compound, case, functional, remark, transition level above valence band of In0.5Al0.5As (+1/-1) [eV], transition level below conduction band of In0.5Al0.5As (+1/-1) [eV], transition level above valence band of In0.5Ga0.5As (0/-1) [eV], transition level below conduction band of In0.5Ga0.5As (0/-1) [eV], transition level above valence band of In0.5Al0.5As (0/-1) [eV], transition level below conduction band of In0.5Al0.5As (0/-1) [eV]
As vacancy near the interface of In0.5Al0.5As strained in-plane to the In0.5Ga0.5As(001) lattice, "5.1 angstroms inside the In0.5Al0.5As from interface 1, at a site with 2 Al and 2 In bonds", hybrid DFT (HSE06), one site in one model; one charge is only metastable; this method missed its lab check, 0.97, 0.36, 0.66, -0.14, 0.88, 0.45